amorphous SiO2 with a methylated surface, used as a model of SiOCH, having 2.8 Si-CH3 and 1.4 OH per square nanometer, reaction O-H* + MoO2Br2 → O-MoOBr2(OH)*, 1.45 nm² periodic slab model; r²SCAN+rVV10 (remark: one patch of a glass that a learned potential made; the slab may have a lower form); d_TS(H–O) of the bond formed in the reaction: 1.19 Å; d_TS(Mo–O) of the bond formed in the reaction: 2.15 Å; d_TS(O–H) of the bond cleaved in the reaction: 1.23 Å; lower bound on ν_imag of the transition state: 1224 cm^-1